Formula; Space group; Functional; Bulk modulus B0 [GPa]
CsTa4Si8N16; P-6m2, #187; r2SCAN+rVV10; 99
CuBe2GaTe4; I-4; r2SCAN+rVV10; 60
Hf4Ru7As6; Im-3m; r2SCAN meta-GGA; 212
LiBiO2(OH)2; P1, #1; r2SCAN+D4; 52
Ba24(BO3)8P7F; Cm, #8; r2SCAN meta-GGA; 46
ScIn2GaO6; R3; r2SCAN meta-GGA; 187
BaTcO3; Pm-3m; r2SCAN meta-GGA; 179
CaW4Ru45Os6; P3m1, #156; r2SCAN meta-GGA; 329